Formula, Symmetry, Case, Functional, Remark, Result
molecular N₂ interstitial defect in amorphous GaZnO (Ga/Zn = 5/1), -, "next to a void, where at charge 0 it settles as molecular N₂, both N atoms lacking metal bonds, Fermi level at the bottom of the conduction band, N₂ gas as the reference state", DFT (r2SCAN), a learned potential made the glass; not checked against measurements; without dispersion; one site in one model, formation energy (charge 0) 1.24 eV
"indium gallium oxide (amorphous, 3 In per 1 Ga)", -, "In atom (neighbours O at 2.09, 2.16, 2.20, 2.27, 2.27 and 2.27 Å; nearest metal Ga at 3.25 Å; 5.6 Å from the defect) at an O vacancy holding one H (charge 0; as H on metal; the missing O was bonded to 2 In and 1 Ga; nearest metals In at 2.0 Å, Ga at 2.2 Å, Ga at 2.9 Å, In at 3.3 Å and In at 3.6 Å)", LAK on r2SCAN geometries, a learned potential made the glass; it may ionize in a larger cell; this form is never the stable one in HSE06, net s spin on the atom (in its PAW sphere) 0.005 electrons; net p spin on the atom (in its PAW sphere) 0.001 electrons; net d spin on the atom (in its PAW sphere) 0.000 electrons
"CH₃CH(CH₃)OH* → CH₃CH(CH₂)OH* + H* on Ru(0001) with 1.9 nm⁻² of preadsorbed 1,3-cyclohexadiene", -, "1.59 nm² cell, chd: 1,3-cyclohexadiene", r2SCAN+rVV10//rev-vdW-DF2, the same calculation in rev-vdW-DF2 missed its lab check on clean surfaces' barriers, activation barrier from the adsorbed reactant 0.73 eV
α-quartz SiO2(0001) with 9.7 geminal silanols per nm², -, "band of the bend of OH bonded to Si (the higher in wavenumber of 2 such; one mode per cell) at the reacting site after the step O-H* + SiMe3(NMe2) → O-SiMe3* + HNMe2, 1.4 nm² cell", DFT-PBEsol, "not checked against measurements; the product may have lower forms; rough, from few k-points", "infrared intensity (per cell, summed over both in-plane directions) 79 km/mol"
reaction Al(dmap)(CH3)* → Al(dmap)* + CH3* on Al/Ni-terminated NiAl(110) precovered with 3.2 Al(CH3) per nm², -, "0.94 nm² cell, dmap: 1-dimethylamino-2-propoxide", optB88-vdW//rev-vdW-DF2, this method puts whole depositions too far uphill, reaction energy (each species adsorbed separately) 0.72 eV
an extra Ni atom in amorphous La2Hf2O7, -, "charge +3, mean over cells' lowest sites", DFT (r2SCAN), this method missed its lab check; a learned potential made the glass, distance from Ni to its nearest atom 1.81 Å
cubic TaC, -, "V_Ta-mediated W_Ta diffusion, path: the lowest for long-range travel", DFT-PBEsol, a rival form or path lies close; not checked against measurements, migration volume (positive if pressure raises the barrier) 7.3 Å³; slope of the migration barrier with tensile biaxial strain in the (001) plane (minimum over orientations) -470 meV/%; slope of the migration barrier with tensile biaxial strain in the (001) plane (maximum over orientations) -155 meV/%; slope of the migration barrier with tensile strain under uniaxial stress along [100] (minimum over orientations) -202 meV/%; slope of the migration barrier with tensile strain under uniaxial stress along [100] (maximum over orientations) 69 meV/%
"InP(110) surface carrying 4.1 adsorbed nitrogen atoms per nm², with no adsorbates beforehand", -, "periodic surface cell, 1.47 nm² in area", r2SCAN+rVV10, "a rebuilt layer, which a real surface needn't reach", mean Bader charge before the modification (lifted surface In bonded to 1 N of the added atoms) 0.87 e; mean Bader charge after the modification (lifted surface In bonded to 1 N of the added atoms) 0.64 e
MoO₂F₂* → MoO₂F* + F* on Mo(110) precovered with 14.3 Zn/nm², -, slab area 1.12 × 10⁻¹⁴ cm² per cell, harmonic transition-state theory on RPBE//rev-vdW-DF2, "may be too fast, as any rise to the separated fragments isn't counted", log10 of the forward rate constant in s⁻¹ (200 °C) 8.4; log10 of the forward rate constant in s⁻¹ (300 °C) 9.3; log10 of the forward rate constant in s⁻¹ (400 °C) 10.0; log10 of the reaction probability per collision from the gas (300 °C) -8.8
WC (tungsten carbide), "P6̄m2, no. 187", "WC prototype, under negative hydrostatic pressure", DFT (r2SCAN), -, "lowest phonon frequency (over a small supercell's wavevectors without the translations, negative if imaginary, at 8% mean linear strain) 2.55 THz; lowest phonon frequency (over a small supercell's wavevectors without the translations, negative if imaginary, at 10% mean linear strain) 2.27 THz"
an O vacancy holding one H in amorphous Sn-Zn oxide (Sn:Zn = 2:1), -, mean over sites, DD-PBE0 + transition-state theory with r2SCAN prefactors, a learned potential made the glass; not checked against measurements, "log10 of the lowest-barrier hop's rate per second (charge +1, H moves among the metals, at 100 °C) -13.2; log10 of the lowest-barrier hop's rate per second (charge +1, H moves among the metals, at 250 °C) -5.8; log10 of the lowest-barrier hop's rate per second (charge +1, H moves among the metals, at 400 °C) -1.7"
a free-standing (010) film of 2 cation layers cut from polar orthorhombic (Pca21) ZrO2, -, "polar axis c, with 2 × (O replaced by 2 F) on each face per 27 Å² cell", HSE06 on r2SCAN+rVV10 geometries, not checked against measurements; it may have no barrier to the lower form; only metastable; the k-mesh can miss a band edge, ionisation energy (mean of both faces) 11.27 eV; electron affinity (mean of both faces) 4.54 eV; calculated band gap (counting any surface states) 6.75 eV